Simulation summary

crystal & symmetry & functional & DOS effective mass m_d* of the conduction band [m_0] & N_C (300 K) [per cm³] & ΔE to next CB (same spin) [eV] & spin splitting between the conduction band edges [eV] & hole density-of-states effective mass [m_0] & 300 K effective density of valence-band states N_V [per cm³] \\
\hline
C₂₀H₂₄CoN₁₄O₄ & P1̄ & r²SCAN+rVV10 & 9.2 & 7.1e+20 & 0.96 & 0.99 & 12 & 1e+21 \\